Simulation summary

Q: What does TASK give for an O vacancy with added H near the interface of orthorhombic Hf<sub>0.5</sub>Zr<sub>0.5</sub>O<sub>2</sub>(100) on amorphous SiO<sub>2</sub> (in orthorhombic Hf<sub>0.5</sub>Zr<sub>0.5</sub>O<sub>2</sub>, 1.8 Å from interface 1) (remark: one site in one model; a metastable level in HSE06; the same calculation in HSE06 missed its lab check)?
A: The defect charge transition energy (+1/0) above the valence band edge of orthorhombic Hf<sub>0.5</sub>Zr<sub>0.5</sub>O<sub>2</sub> is 4.72 eV and the defect charge transition energy (0/-1) above the valence band edge of orthorhombic Hf<sub>0.5</sub>Zr<sub>0.5</sub>O<sub>2</sub> is 3.93 eV.

Task: estimate the r2SCAN result for an O vacancy with added H near the interface of orthorhombic Hf<sub>0.5</sub>Zr<sub>0.5</sub>O<sub>2</sub>(100) on amorphous Al<sub>2</sub>O<sub>3</sub> (a-Al<sub>2</sub>O<sub>3</sub> side of interface 1, d = 0.7 Å) (remark: one site in one model; the passivant doesn't stay bonded at the defect; its depth differs with its charge; the same calculation in HSE06 missed its lab check).
Answer: defect charge transition energy (+3/+1) above the valence band edge of orthorhombic Hf<sub>0.5</sub>Zr<sub>0.5</sub>O<sub>2</sub> 1.99 eV